DFT results

compound & space group & functional & net magnetic moment μ [Bohr magnetons per atom] \\
\hline
ScTi₂GeN₂ & #194 & r2SCAN & 0.00 \\